Computed values

Within HSE06, wurtzite ZnS (temperature: 300) is found to have a HSE06 BTE lattice thermal conductivity κ<sub>L</sub> in the best-conducting direction at 300 K of 36.61 W/mK, an isotopically pure mean κ<sub>L</sub> at 300 K (HSE06, BTE) of 39.05 W/mK, a 4ph share of the total scattering rate of heat-carrying phonons at 300 K (HSE06 phonon BTE) of 19.8 %, a phonon mean-free-path at a normalised accumulated thermal conductivity of 0.5 at 300 K (Peierls–Boltzmann equation, HSE06) of 363.4 nm, a phonon thermal conductivity along a at 300 K from the BTE with HSE06 force constants of 35.35 W/mK and a b-axis lattice thermal conductivity at 300 K (HSE06, phonon BTE) of 35.35 W/mK. Experimentally, ZnS (wurtzite, P63mc) has a thermal conductivity of 27 W/(m K) (in the basal plane). Within HSE06, Li2CaO2 (P-3m1) (temperature: 300) is found to have a HSE06 BTE lattice thermal conductivity κ<sub>L</sub> in the best-conducting direction at 300 K of 8.70 W/mK, an isotopically pure mean κ<sub>L</sub> at 300 K (HSE06, BTE) of 8.51 W/mK, a 4ph share of the total scattering rate of heat-carrying phonons at 300 K (HSE06 phonon BTE) of 7.9 %, a phonon mean-free-path at a normalised accumulated thermal conductivity of 0.5 at 300 K (Peierls–Boltzmann equation, HSE06) of 22.0 nm, a phonon thermal conductivity along a at 300 K from the BTE with HSE06 force constants of 8.70 W/mK and a b-axis lattice thermal conductivity at 300 K (HSE06, phonon BTE) of 8.70 W/mK.